Simulation summary

DFT-r2SCAN run on tetragonal Mn2Ti3 (P4/mmm, No. 123) finished: shortest Ti–Mn bond length = 2.57 Å, closest Ti–Ti contact distance = 2.87 Å
DFT-HSE06 run on triclinic CoTiP2O8 (P1, No. 1) finished: calculated smallest direct band-gap energy E_g,dir = 2.47 eV
DFT-r2SCAN run on tetragonal Ga5InMg8 (I-4, No. 82) finished: shortest Mg–Ga bond length = 2.71 Å, shortest Mg–In bond length = 2.86 Å
r²SCAN shifted to the HSE06 gap run on monoclinic ZnCu2SiSe3S (Cm, No. 8) finished: calculated absorption onset energy minus bandgap = 0.07 eV, optical absorption edge at 10 μm⁻¹ (direct transitions only) = 2.84 eV, linear absorption coefficient (direct transitions, 589 nm) = 2.0 per μm, ideal PCE at 0.5 μm absorber thickness (direct transitions only) = 23.8 %
DFT-r2SCAN run on Y3Cu8In (R3m) finished: bare conduction-electron plasma energy E_p = 2.72 eV, unscreened plasma energy (minimum over polarisation directions) = 2.47 eV, lowest plasmon frequency = 12.53 eV, Q_LSP (−ε′/ε″) at 633 nm = 0.25, solar absorptance of an opaque sample = 37 %, T_lum (film thickness 10 nm) = 24 %
r²SCAN shifted to the HSE06 gap run on CsRb2Sn2F7 (C2/m) finished: real part of the refractive index for E ∥ a at 589 nm = 1.60, refractive index n_b at 589 nm = 1.64, refractive index at 589 nm normal to the ab plane = 1.65
r²SCAN + spin-orbit coupling run on Cs3Na2SnP3 (Cmce) finished: SOC-corrected r2SCAN band gap = 1.57 eV
DFT-r2SCAN run on orthorhombic Zr2YP3 (Immm, No. 71) finished: atomic volume = 19.7 Å3/atom